Calculated properties

We ran transition-state theory on optB88-vdW//r2SCAN+rVV10 on the reaction Ru(tmm)(CO)3 → C7H5O3Ru* + H* (by C-H scission; Ru(tmm)(CO)3 = tricarbonyl(trimethylenemethane)ruthenium) at a full inhibitor layer of acetic acid (bound by AcOH → C2H3O* + O* + ½ H2; 3.9 per nm²) on bare molybdenum(110) (1.54 nm² supercell, gas pressure 10 Pa) (remark: not checked against measurements; an unconfirmed saddle; the inhibitors move aside, over an unknown barrier; with estimated vibrations) and found that its Arrhenius activation energy at 250 °C, relative to the adsorbed state is 0.55 eV, its log10(k/s⁻¹) from the adsorbed state at 250 °C is 5.3, its log10 of the back-reaction rate constant in s⁻¹ at 250 °C is 10.1 and its decadic logarithm of the reaction probability per incident molecule at 250 °C is -7.3.
When tetragonal (P42/nmc) HfO2 with Co on 6.25% of the cation sites and compensating vacancies on 3.12% of the O sites (stress-free, one quasi-random Hf30Co2O62 cell) is calculated with LDA (remark: not checked against measurements; the tetragonal cell is distorted, and is tetragonal only on average), the pseudocubic short-axis length is 5.002 Å, the median of the three pseudocubic lattice parameters is 5.009 Å and the largest pseudocubic lattice parameter is 5.077 Å.
We ran r2SCAN on an O atom (bonded to 2 In and 1 Ga; 3.88 Å from the defect) at an O vacancy (charge 0; the missing O was bonded to 1 In, 1 Ga and 1 Zn; nearest metals Ga at 1.5 Å, Zn at 1.7 Å, In at 2.4 Å, Zn at 3.2 Å and In at 3.7 Å) in a-In–Ga–Zn–O with cation ratio In:Ga:Zn = 5:1:6 (remark: not checked against measurements; a learned potential made the glass; with the core hole its sign may differ) and found that its initial-state oxygen 1s core-electron binding energy minus its mean value in the film without defects is 0.10 eV and its initial-state O 1s core-level binding energy shift relative to the same atom in the defect-free structure is -0.15 eV.
We ran r2SCAN on r2SCAN+rVV10 geometries on intact adsorbed InCl3 on amorphous InGaZnO4 bearing 6.9 OH groups per square nanometer (adsorbate coverage of 0.86 per nm²) (remark: one small patch, and a learned potential made the glass; the surface is metastable, as it has a lower form; partly dissociated, with a bond stretched by over 18%; a bond of the surface opens) and found that its vacuum level with the adsorbate relative to that of the adsorbate-free surface is 0.66 eV.
We ran rev-vdW-DF2//r2SCAN+rVV10 on the etch step *AlF3 + *O + HF(g) + H2O(g) → *AlF3-F + *O-H + H2O(g) (HF splitting its H-F bond over AlF3 and O, with H2O as the proton's relay) on fluorinated α-Al2O3(0001), with 15.3 bridging F per nm² (computational cell spanning 1.37 nm² in the surface plane) (remark: not checked against measurements; a surface atom is also pulled from its site) and found that its reaction energy from separated reactants to separated products is 0.26 eV, its reaction energy from separated reactants to adsorbed products is -0.59 eV and its desorption energy E_des of the volatile product is 0.85 eV.
When the H-decorated Ge dangling-bond defect (two Ge-Ge back bonds, one Ge-O back bond) close to the Ge(001)-Al2O3 interface (interface 2 (lower Ge(001) face in contact with Al2O3), 0.2 Å into the Ge) is calculated with r2SCAN (remark: one site in one model; a lower structure may be missing; not checked against measurements), the H binding energy at fixed charge state q = 0 (free-atom reference, positive = bound) is 2.91 eV, the dissociation energy to release a free H atom with the Fermi level at the VBM of Ge (positive if bound) is 2.85 eV, the binding energy relative to an isolated H atom with the Fermi level at Ge midgap (positive = bound) is 2.72 eV and the binding energy relative to an isolated H atom with the Fermi level at the Ge conduction band minimum (positive = bound) is 2.58 eV.
We ran rev-vdW-DF2 on an adlayer of atomic Br on Al-terminated Al3Ti(110) (1.4 nm² cell) (remark: not checked against measurements; lies above a mixture of thinner and denser layers in rev-vdW-DF2) and found that its E_f per adsorbate at 5.7 nm⁻² (average, referenced to Br2(g)) is -1.89 eV.
When tin-doped HfO2 in the polar Pca2_1 phase, Sn on 12.5% of cation sites (σ = 0, single SQS configuration, Hf28Sn4O64) is calculated with PBEsol (remark: not checked against measurements), the Hill average of the bulk modulus, K_H is 192 GPa and the isotropic aggregate shear modulus, (G_V + G_R)/2 is 107 GPa.
We ran r2SCAN+rVV10 on the band of the O-H stretch of hydrogen-bonded OH bonded to Si (the higher in wavenumber of 2 such; 2 modes per cell) at the reacting site after the step O-SiHCl2* + H2O → O-SiHCl(OH)* + HCl (earlier: SiHCl3 binds at O-H and loses Cl as HCl) on amorphous SiO2 slab bearing 4.1 OH per square nanometer of surface (cell covering 1.5 square nanometres) (remark: one small patch, and a learned potential made the glass; the product may have lower forms) and found that its bond length averaged over the stretching bonds is 0.979 Å, its bond-parallel Cartesian force constant k_∥ between the two bonded atoms is 41.6 eV/Å² and its length of the H···O hydrogen bond is 1.83 Å.
We ran transition-state theory on optB88-vdW//r2SCAN+rVV10 on the reaction O-H* + Ru(EtCp)2 → O-Ru(EtCp)* + EtCpH (Ru(EtCp)2 = bis(ethylcyclopentadienyl)ruthenium) at a full inhibitor layer of acetylacetone (enol) (bound by Hacac + OH* → C5H7O2* + H2O; 3.3 per nm²), less one molecule per cell, on amorphous HfO2 surface bearing 6.7 OH groups per nm² (1.19 nm² supercell, gas pressure 10 Pa) (remark: not checked against measurements; a higher saddle may lie on the way; crowded by its periodic images; from a constrained structure, not a true saddle; one patch of a glass that a learned potential made; the separated products may be too high; with estimated vibrations) and found that its log10 of the net turnover frequency in s⁻¹ at 150 °C, neglecting competing reactions is -26.8, its log10 of the net turnover frequency in s⁻¹ at 250 °C, neglecting competing reactions is -22.0 and its log10 of the net turnover frequency in s⁻¹ at 350 °C, neglecting competing reactions is -18.8.
We ran ωB97M-V//r2SCAN+rVV10 on HF adsorbed on Si0.5Ge0.5(100), with OH on each dimer's Si and H on its Ge, on alternate sides of the row (coverage 0.82 per nm², intact) (remark: not checked against measurements; one random arrangement of the alloy) and found that its binding energy to the surface (negative if bound) is -0.67 eV.
When H2O on clean Ru(0001) (molecularly adsorbed at 0.99 per nm²) is calculated with vdW-DF2 (remark: the same calculation in r2SCAN+rVV10 missed its lab check), the binding energy to the surface (negative if bound) is -0.44 eV.
When the gas-phase reaction Bi(NHtBu)3 → Bi(NHtBu)2 + NHtBu is calculated with a collision-limit estimate on PBE0-D3(BJ) (remark: not checked against measurements), the upper-bound log10 k(p→∞) at 200 °C, with k in s⁻¹ is -2.6, the upper-bound log10 k(p→∞) at 300 °C, with k in s⁻¹ is 1.5 and the upper-bound log10 k(p→∞) at 400 °C, with k in s⁻¹ is 4.4.
We ran r2SCAN on r2SCAN+rVV10 geometries on a slab model of the antipolar orthorhombic Pbca ZrO2 (001) surface (free-standing, 6 cation layers) (planes indexed using lattice constants 10.1, 5.3, 5.1 Å, after adsorption of 2 H2O on each face of the 53 Å² cell) (remark: the same calculation in r2SCAN+rVV10 missed its lab check) and found that its surface energy γ (mean of both faces, relative to the crystal and free H2O at 0 K) is 0.5 J m⁻² and its ΔE per adsorbed H2O with respect to the clean film (negative when adsorption is favored) is -2.188 eV.
When the reaction Si-CH3 + H2 → Si-H + CH4 of one molecule with one Si-CH3 bond in organosilicate glass (SiCOH) in porous form (methyl:Si = 2:3, cell formula Si27C18O45H54) (one bond selected for low E_product, r = 1.83 Å, θ(Si–C–X) = 110°/110°/111°, nearest neighbors of attacked Si: 3 O and 1 C, of leaving C: 3 H and 1 Si) is calculated with PBE0-D3(BJ) on r2SCAN+rVV10 geometries (remark: the glass is a bond-switching model), the calculated gamma-point energy gap of the simulation cell before exposure to the molecule is 7.70 eV, the calculated HOMO–LUMO gap of the reactant-complex cell at Γ is 7.67 eV, the calculated supercell bandgap at the Γ point in the transition state is 6.01 eV and the calculated supercell band gap at Γ in the product state is 7.73 eV.
When silicon nitride (P63/m) (isostructural with β-Si3N4, shear plane (0001), shear direction [-12-10], remaining stresses relaxed) is calculated with r2SCAN, the relative volume change at 1.4% shear strain is 0.0 %, the relative volume change at 3.5% shear strain is 0.0 %, the relative volume change at 7% shear strain is -0.2 %, the relative volume change at 10.5% shear strain is -0.4 %, the relative volume change at 14% shear strain is -0.7 % and the relative volume change at 17.5% shear strain is -1.1 %.